First-principles data

| compound | symmetry | method | harmonic average of the effective mass of holes over crystal directions [m₀] |
|---|---|---|---|
| rhombohedral HgZn4S3Se2 | #160 | PBEsol | 0.318 |